DFT results

AuSc<sub>3</sub>O (space group I4/mcm) was studied in r²SCAN, where its g(E<sub>F</sub>) equals 0.25 per eV per atom. Within r²SCAN, Nb<sub>4</sub>GeC<sub>2</sub>P (space group P-6m2) is found to have a g(E<sub>F</sub>) of 0.35 per eV per atom. NiPrGe<sub>2</sub> (space group Cmcm) was studied in r²SCAN, where its g(E<sub>F</sub>) equals 0.43 per eV per atom. Within r²SCAN, WV<sub>14</sub>Ta (space group Cmmm) is found to have a g(E<sub>F</sub>) of 1.26 per eV per atom. Within r²SCAN, MoTaZr<sub>2</sub> (space group P4mm) is found to have a g(E<sub>F</sub>) of 1.20 per eV per atom. Within r²SCAN, Al<sub>3</sub>PtPd<sub>2</sub>Hf<sub>3</sub> (space group P-6) is found to have a g(E<sub>F</sub>) of 0.47 per eV per atom. Sn<sub>2</sub>BiAgTe<sub>4</sub> (space group P2/m) was studied in r2SCAN+rVV10, where its g(E<sub>F</sub>) equals 0.12 per eV per atom. Within r²SCAN, La2RhSi (space group Amm2) is found to have a g(E<sub>F</sub>) of 1.00 per eV per atom. Ni<sub>2</sub>Ti<sub>4</sub>P<sub>3</sub> (space group Amm2) was studied in r²SCAN, where its g(E<sub>F</sub>) equals 0.55 per eV per atom. Ga<sub>12</sub>IrLa<sub>2</sub> (space group P4/nbm) was studied in r²SCAN, where its g(E<sub>F</sub>) equals 0.20 per eV per atom. SnCoTcHf (space group F-43m) was studied in r²SCAN, where its g(E<sub>F</sub>) equals 0.025 per eV per atom. Within r²SCAN, Sn<sub>3</sub>CaBa<sub>4</sub>O<sub>12</sub> (space group Im-3m) is found to have a g(E<sub>F</sub>) of 0.49 per eV per atom. Ta<sub>5</sub>B<sub>6</sub> (space group Cmmm) was studied in r²SCAN, where its g(E<sub>F</sub>) equals 0.23 per eV per atom. Within r²SCAN, VPd5Cu4 (space group Pmma) is found to have a g(E<sub>F</sub>) of 0.45 per eV per atom. V3Cr3Mn2 (space group Pmmm) was studied in r²SCAN, where its g(E<sub>F</sub>) equals 0.49 per eV per atom. RuV<sub>2</sub>Ta (space group F-43m) was studied in r²SCAN, where its g(E<sub>F</sub>) equals 0.55 per eV per atom. AlNi<sub>2</sub>MgLa<sub>8</sub> (space group Imm2) was studied in r²SCAN, where its g(E<sub>F</sub>) equals 1.11 per eV per atom. NiCuS<sub>2</sub> (space group P-4m2) was studied in r²SCAN, where its g(E<sub>F</sub>) equals 0.66 per eV per atom. Within r²SCAN, Ba3Ag3Ga8 (space group Immm) is found to have a g(E<sub>F</sub>) of 0.40 per eV per atom. Sc2Ti2C3 (space group C2/m) was studied in r²SCAN, where its g(E<sub>F</sub>) equals 0.43 per eV per atom. NiHf<sub>6</sub>As<sub>2</sub> (space group P-62m) was studied in r²SCAN, where its g(E<sub>F</sub>) equals 0.58 per eV per atom. Within r2SCAN+rVV10, AgCeI<sub>6</sub> (space group P-1) is found to have a g(E<sub>F</sub>) of 0.24 per eV per atom. CrGaCuSe<sub>4</sub> (space group P4<sub>1</sub>22) was studied in r²SCAN, where its g(E<sub>F</sub>) equals 0.54 per eV per atom. Within r²SCAN, Mn3Al (space group I4/mmm) is found to have a g(E<sub>F</sub>) of 0.54 per eV per atom. MgSc<sub>2</sub>SiC (space group P4/mmm) was studied in r²SCAN, where its g(E<sub>F</sub>) equals 0.089 per eV per atom. Ga<sub>3</sub>Mg<sub>9</sub>Ba (space group C2/m) was studied in r²SCAN, where its g(E<sub>F</sub>) equals 0.35 per eV per atom. ordered ScHf<sub>0.75</sub>Zr<sub>0.25</sub> (space group C2/m) was studied in r²SCAN, where its g(E<sub>F</sub>) equals 1.37 per eV per atom. Within r²SCAN, Ca2Pd4InGe3 (space group P-4m2) is found to have a g(E<sub>F</sub>) of 0.45 per eV per atom. In<sub>2</sub>Au<sub>2</sub>Mg<sub>2</sub>Ca (space group R-3m) was studied in r²SCAN, where its g(E<sub>F</sub>) equals 0.36 per eV per atom. Bi<sub>2</sub>AuPd<sub>8</sub> (space group C2/m) was studied in r²SCAN, where its g(E<sub>F</sub>) equals 0.42 per eV per atom. Within r²SCAN, Al<sub>2</sub>C (space group P-3m1) is found to have a g(E<sub>F</sub>) of 0.14 per eV per atom. Within r2SCAN+rVV10, Cs2CuAmCl6 (space group Fm-3m) is found to have a g(E<sub>F</sub>) of 0.39 per eV per atom.